First-principles data

* AgCl, (110) film, about 10 Å thick: PBE+D3(BJ) CBM depth below vacuum 4.52 eV
* Zn5S4Te (I-4m2), (100) surface, 3.9 Å film: r2SCAN+D3(BJ) (remark: doubtful: the cells may differ in a second way, such as a distortion that only some of them made, so their differences needn't come from the stated change) CBM depth below vacuum 2.93 eV
* (1 1 0)-oriented half-Heusler NiScSb surface, 4.3 Å thin film: DFT-PBE CBM depth below vacuum 3.40 eV
* LiInSe2 (Pna21), (010) surface, 4.3 Å film: PBE0@PBE CBM depth below vacuum 3.37 eV
* GaInS2 (No. 160), two-dimensional (2D) nanosheet, 3-layer-thick film: vdW-DF (remark: doubtful) CBM depth below vacuum 4.91 eV
* (1 0 0)-oriented tetragonal hafnia surface, 8.9 Å thin film: rSCAN CBM depth below vacuum 1.66 eV; vs measured: HfO2 (phase not stated): electron affinity 2.5 eV
* 1T-HfSe2 (P-3m1), sheet, 2 layers: r2SCAN+rVV10 CBM depth below vacuum 5.06 eV
* (11-20)-oriented AlGaInP3 surface (No. 156), 8.0 Å thin film: HSE06@PBE CBM depth below vacuum 3.82 eV